Simulation summary

With r²SCAN, we obtain for the Lomer dislocation in cubic BP (boron phosphide) (F4̄3m, #216) (Burgers vector 1/2⟨110⟩, line along ⟨110⟩, glide plane (001), core structure: 5/7 ring, dipole array with cores 15 Å apart) (remark: not checked against measurements; the crystal between the cell's cores is strongly sheared) a length of the shortest boron-phosphorus bond at the B core of 1.86 Å, a max. B-P bond length, B core of 2.20 Å and a d_B-B (B core) of 1.80 Å.